Calculations on Lu2GaAlO6 in #146 with PBE0 yield a theoretical band gap E_g of 6.58 eV.
Calculations on Mn substituting for Al in A15 Mo3Al (1 in every 8 substituted) with DFT-PBE yield a D(E) averaged from about 0.4 eV below to about 0.4 eV above E_F of 0.528 states/eV per atom, a spin polarization near the Fermi level of 7.68 %, a net magnetic moment of the simulation cell (spin only) of 3.301 μB and a max. atomic spin moment m_s of 2.800 μB.
Calculations on Li9Bi2Sb in Immm with HSE06@PBE yield a theoretical band gap E_g of 0.91 eV.
Calculations on ordered Si0.375Ge0.625 in #215 with GFN1-xTB (tight binding) yield a mean atomic volume of 23.4 Å^3/atom.
Calculations on ordered Hf0.5Ti0.5O2(110) in #141 (4.8 Å thick) with PET-OMAD-S (machine-learned potential) yield a γ_surf of 1.02 J/m2.
Calculations on WMo2(001) in #69 (6.7 Å thick) with DFT (LDA) (remark: doubtful: it includes the strain energy of another functional's geometry) yield a γ_surf of 3.36 J/m2.
With DFT-PBE, we obtain for In2AlGaO6 in #8 a density of 5.731 g cm⁻³, a mean NN distance of 1.942 angstrom, an a-axis lattice constant of 12.72 angstrom, a b of 3.223 angstrom, a unit cell dimension c of 6.077 angstrom and a conventional unit cell angle β of 100.9 °.
Calculations on Sc2Al(10-10) in #194 (12.6 Å thick) with DFT-r2SCAN yield a mean NN distance of 2.881 angstrom, a height difference between the highest and lowest nuclei in the film of 11.41 angstrom and a minimum distance between any two atoms of 2.723 angstrom.